* dissociation of adsorbed CH3CCHC(CH3)O into adsorbed CH3CCHC(CH2)O and H on Mo(110): rev-vdW-DF2 (remark: not checked against measurements) reaction energy at infinite separation of the adsorbed species -0.55 eV
* adsorbed TiCl4 on the distorted bare c-TaN(100) surface, coverage 0.65 × 10¹⁴ cm⁻², molecular state: r2SCAN+rVV10 (remark: the thin slab distorts; the surface is metastable, as it has a lower form) minimum Ti-Ta distance between adsorbate Ti and surface Ta 2.79 angstrom, minimum Cl-Ta distance between adsorbate Cl and surface Ta 2.47 angstrom, minimum Ti-N distance between adsorbate Ti and surface N 2.03 angstrom, maximum change in Ti–Cl bond length upon adsorption 0.297 angstrom
* amorphous InGaZnO4 (cooled at 270 K/ps), Zn atom (bonded to 4 O; 2.71 Å from the defect) at interstitial H (charge -1; as a hydroxyl; nearest metals Ga at 2.5 Å, Zn at 2.6 Å, Zn at 2.7 Å, In at 2.7 Å and Zn at 2.8 Å): r²SCAN (remark: such values missed their lab check; a learned potential made the glass; it may ionize in a larger cell; metals trap two of the electrons, and in HSE06 such forms are almost never as stable as charge +1; includes a lasting rearrangement of the glass) ⁶⁷Zn quadrupolar coupling constant C_Q 19.6 MHz, asymmetry ηQ of the quadrupole coupling tensor 0.33
* reaction RhO(cod)* → RhO* + cod* on Rh(111), cod: 1,5-cyclooctadiene: optB88-vdW//rev-vdW-DF2 (remark: the same calculation in rev-vdW-DF2 missed its lab check; DFT didn't follow the whole path) activation energy from the adsorbed reactant 1.78 eV
* cubic Au (space group Fm-3m), unsupported (111) film with a thickness of 1.91 nm, made, number of atomic layers N = 8: r²SCAN Fermi-level DOS per atom 0.276 states/(eV atom)
* intermediate that forms when the F⁻ ion cleaves the Ga–O bond of an aqueous GaF2(H2O)-OGa(OH)2(H2O) cluster representing Ga2O3, 3 further explicit waters, etchant at 1 mol/L, a path on which the metal first binds the new group; at this point: with the bond whole and a new group other than water on the metal: B3LYP-D4/C-PCM Ga–O distance to the leaving group 1.911 angstrom
* amorphous In-Ga-Zn-O (In:Ga:Zn = 3:1:2), In atom (bonded to 5 O; 3.83 Å from the defect) at interstitial H (charge +1; as a hydroxyl; nearest metals Zn at 2.5 Å, In at 2.5 Å, Zn at 2.7 Å, In at 2.8 Å and Ga at 3.5 Å): r²SCAN (remark: not checked against measurements; a learned potential made the glass; includes a lasting rearrangement of the glass; without the cell's charged background, about 0.2 eV higher per unit of positive charge; with the core hole its sign may differ) initial-state contribution to the In 1s binding energy shift from the average over In atoms in the defect-free film -0.20 eV, initial-state indium 1s core-electron binding energy minus that of the same atom without the defect 0.24 eV
* In2O3:Zr (Ia-3, [Zr] = 9.5×10²⁰ cm⁻³, 3.12% of In sites), neutral dopants periodically arranged on sites of symmetry 2 with 6-fold oxygen coordination, undoped lattice constants from r2SCAN, SOC omitted: r²SCAN (remark: the same calculation in HSE06 missed its lab check; another form is close in energy, and other methods may prefer it) calculated host band gap change from the same number of free electrons alone (jellium countercharge, no dopant atoms) -0.020 eV, blue shift of the absorption edge of the undoped host at the same electron concentration in jellium 1.206 eV, optical mass m_opt with the donors replaced by host atoms and jellium at the same free-electron count 0.388 m_e, bare free-carrier plasmon energy of the impurity-free host with the same number of added electrons in jellium 1.84 eV
* P substituting for S in free-standing monolayer 2H-MoS2: rev-vdW-DF2 stable charge state at midgap Fermi level -1 e
* indium zinc oxide (amorphous, 1 In per 1 Zn), O atom (bonded to 3 In and 1 Zn at 2.19 to 2.26 Å), pristine structure from quench run 2: r²SCAN (remark: such values missed their lab check; a learned potential made the glass) ¹⁷O quadrupole coupling constant (C_Q) -2.61 MHz, asymmetry ηQ of the quadrupole coupling tensor 0.39
* α-cristobalite SiO2(101) slab with single (Q3) silanols at a coverage of 4.9 nm⁻², C atom (in C6H17HfN2Se; bonded to 3 H and N; one of 2 alike) of the adsorbed product of the step O-Hf(NEtMe)3* + H2Se → O-Hf(NEtMe)2(SeH)* + HNEtMe (earlier: Hf(NEtMe)4 binds at O-H and loses NEtMe as HNEtMe), 0.61 nm⁻² coverage: r2SCAN ΔSCF on r2SCAN+rVV10 geometries (remark: not checked against measurements; the product may have lower forms) C 1s binding energy shift vs. C bound to 3 H and N in gaseous TEMAH -0.14 eV, C 1s BE shift due to initial-state effects, relative to C coordinated by 3 H and N in gas-phase TEMAH 0.26 eV, contribution of final-state effects to the C 1s XPS shift relative to carbon bonded to 3 H and N in gaseous tetrakis(ethylmethylamido)hafnium -0.40 eV
* amorphous In-Ga-Zn-O (In:Ga:Zn = 3:2:1), O atom (neighbours Ga at 1.83 Å (which has 4 O), Ga at 1.85 Å (4 O), Ga at 1.95 Å (5 O); 2.42 Å from the defect) at an O vacancy holding one H (charge +1; as H on metal; the missing O was bonded to 2 In and 2 Ga; nearest metals In at 2.0 Å, Ga at 2.3 Å, In at 2.3 Å, Ga at 2.4 Å and In at 2.9 Å): HSE06 ΔSCF on r2SCAN geometries (remark: not checked against measurements; a learned potential made the glass; without the cell's charged background, about 0.2 eV higher per unit of positive charge) oxygen 1s core-level binding energy minus its mean value in the film without defects 1.19 eV
* SiBr2 on the Si-terminated (10-12) surface of NbSi2: optB88-vdW//rev-vdW-DF2 (remark: the same calculation in rev-vdW-DF2 missed its lab check on binding energies) adsorption Gibbs free energy ΔG_ads(T, p) at T = 200 °C and p = 10 Pa, harmonic approximation -0.70 eV, adsorption Gibbs free energy ΔG_ads(T, p) at T = 300 °C and p = 10 Pa, harmonic approximation -0.44 eV, adsorption Gibbs free energy ΔG_ads(T, p) at T = 400 °C and p = 10 Pa, harmonic approximation -0.18 eV
* H_i in a-Ga-Zn-O (Ga:Zn = 1:1), mean over sites, EF = E_CBM, vs. ½H2: HISS (remark: a learned potential made the glass; not checked against measurements; some of its traps are shallow in r2SCAN, and may ionise in a larger cell) charged-state formation energy (q = -1) 0.01 eV
* Br in place of one Si atom 1.5 Å below the Si-terminated CoSi2(111) surface: r2SCAN+rVV10 on rescaled rev-vdW-DF2 geometries (remark: the same calculation in rev-vdW-DF2 missed its lab check on pure metals; the thin clean slab is slightly more stable with its upper planes slid; metastable, as the impurity lies over 1 eV lower away from the site) formation energy of substitutional Br on the Si site relative to HBr(g) − 1/2 H2(g) and Si(s) 3.58 eV, segregation energy E_seg with respect to the same type of site at a depth of 6.1 Å (negative if this site is favoured) -0.12 eV
* SiF3N(CH3)2* → N(CH3)2* + SiF3* step on the Si-terminated IrSi(011) surface, indexed with b < a < c: rev-vdW-DF2 (remark: this method missed its lab check) activation energy from the adsorbed reactant 0.21 eV, transition-state energy referenced to the vapour-phase reactant -0.77 eV
* (100)-oriented HfF4 surface, reaction Hf(OCH3)* + F* + Si(CH3)3(OCH3)(g) → Hf(OCH3)2* + SiF(CH3)3(g) at a top Hf atom (originally bonded to 6 F), surface area of 1.52 nm² per cell: RPBE//r2SCAN+rVV10 (remark: not checked against measurements; a state may be metastable) energy change on ligand uptake -0.08 eV
* bare (0001)-oriented ruthenium surface, Si atom (bonded to O and 3 C) of intact adsorbed SiMe3(OEt), 0.99 nm⁻² coverage: RPBE ΔSCF on r2SCAN+rVV10 geometries (remark: its lab check passed, but had no case like this; at best metastable, as a reacted form is lower; the hole is probably overscreened in this small cell) silicon 2p3/2 electron binding energy below the Fermi level after calibration against a single experimental peak 101.28 eV
* W⁺ production in the gas phase through e⁻ + WI → W⁺ + I + 2e⁻: ωB97M-V//ωB97X-D3(BJ) (remark: not checked against measurements; includes a large, rough spin-orbit shift) 0 K thermochemical threshold energy 10.44 eV
* H at an interstitial site in amorphous In-Ga-Zn oxide (In:Ga:Zn = 4:1:1 at. ratio): HSE (remark: a learned potential made the glass; not checked against measurements) standard deviation among sites of the lowest single-hop oxygen-to-oxygen proton hopping barrier, charge state +1 0.20 eV
* slab model of the monoclinic ZrO2 (-101) surface (P21/c, free-standing, 8 cation layers), after in-plane lattice relaxation, areas referred to the as-cut slab, bare surfaces: one-shot HSE06 on r2SCAN+rVV10 orbitals and geometries (remark: this method missed its lab check; the k-mesh can miss a band edge) bulk-referenced ionization potential (average of the two surfaces) 7.55 eV
* amorphous SiCN:H with a hydrogen content of 21 at.% (simulation cell Si46N32C26H28), one CO2 molecule, lowest-energy interstitial site of one cell, centre 1.59 Å from the nearest pristine host atom, shortest contact with the host O···H 1.94 Å, static configuration: r2SCAN+rVV10 (remark: the glass is a bond-switching model; for the intact gas, which may also react with the glass) sum of the net Bader charges of the molecule's atoms -0.08 e, greatest distance between bonded atoms of the molecule 1.171 angstrom, max. glass-atom displacement 1.04 angstrom, deformation energy of the glass 0.45 eV
* SiF3-OSi(OH)3 + 2 HF reaction (aqueous, Si-O cleavage, SiO2 cluster model), with 3 extra water molecules treated explicitly, 1 mol L⁻¹ preassembled etchant, via an associative pathway: ωB97M-V/C-PCM//B3LYP-D4 (remark: this method missed its lab check; the change with temperature is unreliable) log10 of the reaction rate per bond in 1/s from the Eyring equation at 80 °C with the preassociated etchant complex at 1 M 3.2
* amorphous In-Ga-Zn oxide (In:Ga:Zn = 1:1:2), O atom (of a hydroxyl; neighbours Zn at 2.01 Å (which has 4 O), Zn at 2.08 Å (5 O), In at 2.36 Å (6 O); H at 0.970 Å; 0.97 Å from the defect) at interstitial H (charge +1; as a hydroxyl; nearest metals Zn at 2.4 Å, Zn at 2.6 Å, Zn at 2.9 Å, In at 2.9 Å and In at 3.4 Å): LAK on r2SCAN geometries (remark: such values missed their lab check; a learned potential made the glass) ¹⁷O quadrupole coupling constant (C_Q) -7.01 MHz, asymmetry ηQ of the quadrupole coupling tensor 0.18
* gas-phase ion-pair formation e⁻ + Ru(allyl)I(CO)2 → Ru(allyl)I(CO)⁻ + CO⁺ + e⁻: ωB97M-V//ωB97X-D3(BJ) (remark: not checked against measurements) 0 K thermochemical threshold energy 13.47 eV
* reaction Co(tmeda)Cl2* → CoCl2* + tmeda* on Co/Si-terminated CoSi(100), tmeda: tetramethylethylenediamine: r2SCAN+rVV10//rev-vdW-DF2 (remark: this method puts whole depositions too far uphill; the energy of spin polarization is rev-vdW-DF2's; the slab's lower magnetic state isn't used) reaction energy at infinite separation of the adsorbed species -0.17 eV
* tetragonal Nb3Si (space group I-4), r²SCAN geometry: r2SCAN + Boltzmann transport with a constant relaxation time (remark: this method missed its lab check on Hall coefficients for a constant mean free path; a component's sign depends on the scattering that is assumed) ordinary Hall coefficient R0 at 295 K in a weak field parallel to a (negative for electron-like carriers) -2.64 ×10⁻¹⁰ m³/C, ordinary weak-field Hall coefficient at 295 K with the field along the c axis (negative for electron-like carriers) 5.42 ×10⁻¹⁰ m³/C, ordinary Hall coefficient R0 in the weak-field limit at 295 K, averaged over directions (negative for electron-like carriers) 0.043 ×10⁻¹⁰ m³/C
* orthorhombic K2SnBi (space group Pbcm), structure optimized with r2SCAN, axes chosen so that b > a > c: HSE06 + Boltzmann transport with a constant mean free path (remark: not checked against measurements; without dispersion, so weakly bound layers or chains may lie too far apart; this method found a gap on its coarse mesh, which may be false) orbital contribution to the transverse MR ratio (3-axis avg., B·λ = 100 T·nm) 4.4 %, orbital contribution to the transverse MR ratio (3-axis avg., B·λ = 1000 T·nm) 100 %, orbital Δρ/ρ (B ∥ I, three-axis average, Bℓ = 100 T nm) 1.2 %, orbital Δρ/ρ (B ∥ I, three-axis average, Bℓ = 1000 T nm) 5.8 %
* bare TiN(100), reaction MoOCl4 → MoOCl3* + Cl* at a full inhibitor layer of acetylacetone (enol) (bound by Hacac → C5H7O2* + ½ H2; 3.4 per nm²), 1.78 nm² cell: r2SCAN+rVV10 (remark: not checked against measurements; its electronic state is in doubt) transition-state energy relative to the separated reactants -1.13 eV, inhibitor-induced shift in transition-state energy (inhibited minus uninhibited surface, each at its best site) 4.32 eV
* monoclinic Ga2O3, V_{O}–V_{O} center, 3-fold Ga-coordinated O site (mean distance 1.91 Å) and 3-fold Ga-coordinated O site (mean distance 1.87 Å), total magnetic moment 0 μB for q = +2 and 1 μB for q = +1: r²SCAN (remark: one charge is never the lowest (negative U); such values missed their lab check) ΔE_rel at q = +2, initial geometry q = +1 1.23 eV, Huang–Rhys factor in charge state +2, starting from the geometry of charge state +1 59, effective mode energy in charge state +2, one-dimensional +2/+1 configuration coordinate 17 meV, effective mode energy in charge state +1, one-dimensional +2/+1 configuration coordinate 18 meV
* monoclinic HfO2 (space group P21/c), Au on Hf's site, net spin 0 μB at charge -1 and 1 μB at charge -2: DD-r2SCAN (2−/−) double acceptor level above the valence band 3.73 eV, (2−/−) double acceptor level below the conduction band 2.85 eV
* diamond (C), Cl_{C} center, charge +2, spin 1/2, about C3v symmetry, nucleus: Cl with 4 C at 1.73 to 2.05 Å, part of the defect, 2.05 Å from the atom with the most spin: r2SCAN on HSE06 geometries eQV_zz/h for ³⁵Cl 56.9 MHz, local spin population from Voronoi analysis 0.189 electrons